DFT results

Formula	Symmetry	Case	Functional	Theoretical band-gap energy [eV]	experiment
orthorhombic MgHgZnS₃	Imm2	-	HSE12s	2.37	-
monoclinic ZrS₃ (zirconium trisulfide)	P2₁/m	-	GLLB-SC	2.17	optical gap = 2.17 eV (monoclinic, single crystal, optical transmission)
trigonal InGa₂N₂As	P3m1	(112̄0) slab, 7.1 Å thick film	GGA-PBEsol	0.52	-
YClBr2	C2/m	sheet, 3 layers	HISS	5.73	-
K2MnCl4Br2	I4/mmm	(101) surface, 11.3 Å film	HSE06	1.58	-
tetragonal LaOs₂GaCuC	P4mm	-	HSE06	0.00	-
Pd3AuSn6	R-3m	(11-20) surface, 6.6 Å film	GGA-PBEsol	0.00	-
hexagonal TiHfZr₇	P6̄m2	-	r2SCAN+rVV10	0.00	-